Simulation summary

formula; symmetry; method; remark; magnetic moment [μB per atom]
Ge₂WSe₇; No. 140; r2SCAN+rVV10; -; 0.0
ordered W₀.₅Mo₀.₅Mn; No. 225; DFT (r2SCAN); -; 0.7
Zn₂SiO₄; No. 122; hybrid DFT (HSE06); -; 0.0
Fe₃Ir₄B; No. 194; DFT (r2SCAN); -; 0.4
Na₃MoN₃; No. 12; SCAN; -; 0.0
NaSrHgCdGeBi; No. 11; DFT (r2SCAN); -; 0.0
ordered V₃As₀.₅P₀.₅; No. 200; DFT (r2SCAN); -; 0.0
TiMnSi2; Pbam; DFT (r2SCAN); -; 0.0
YAu3O6; Pmmn; DFT (r2SCAN); -; 0.0
AgZn₂GaS₄; No. 31; r2SCAN+rVV10; -; 0.0
CoNiSi4; P4/mmm; DFT (r2SCAN); -; 0.0
cubic CoSe₂; -; r2SCAN+rVV10; -; 0.3
Ba2Cu2Se3; P-1; DFT (r2SCAN); -; 0.0
Co₇H; No. 166; DFT (r2SCAN); -; 1.6
VBSeS₃; No. 12; r2SCAN+rVV10; the magnetic order is undecided; 0.2
La₅Al₁₁; No. 44; DFT (r2SCAN); -; 0.0
SiB₁₀P₁₀; No. 109; DFT-PBEsol; -; 0.0
Rh₂Pd₃Bi₄; No. 194; r2SCAN+rVV10; -; 0.0
MgBeO2; I-42d; DFT (r2SCAN); -; 0.0
Ba₃Zn₂Sc₂As₂O₅; No. 139; DFT (r2SCAN); -; 0.0
Mg₂PtTe; No. 166; DFT (r2SCAN); -; 0.0
Au2MoO4; C2/c; DFT (r2SCAN); -; 0.0
SnIr2O7; P42/mmc; r2SCAN+rVV10; -; 0.0
Fe₂AlSe₄; No. 164; DFT (r2SCAN); -; 0.0
PrTb2ScFe8Si4C4; C2/c; DFT (r2SCAN); 4f moments left out; 0.0
Bi₂Pt₃S₆; No. 164; r2SCAN+rVV10; -; 0.0
Cu₂Ge₂O₅; No. 2; DFT (r2SCAN); -; 0.0
CuTe₂Cl; No. 64; optB86b-vdW; -; 0.0
Y₂ZrN₂S₂; No. 10; r2SCAN+rVV10; -; 0.0
Sc₂₉Ta₈Ag₃₈Al₅; No. 121; DFT (r2SCAN); the magnetic order is undecided; 0.0
Co₂Pd₃Zn₄; No. 129; DFT (r2SCAN); the magnetic order is undecided; 0.4
Ca₂RhSi; No. 2; DFT (r2SCAN); -; 0.0